{"formula": "Al4Sb3As", "sg": "P-43m", "case": "F on As's site, an ordered alloy", "xc": "DD-RSH-CAM", "d_min(F–Al), q = +2 [Å]": 1.89, "F off-site displacement, q = +2 [Å]": 1.11, "d_min(F–Al), q = 0 [Å]": 1.88, "F off-site displacement, q = 0 [Å]": 1.38, "d_min(F–Al), q = -2 [Å]": 1.76, "F off-site displacement, q = -2 [Å]": 1.32}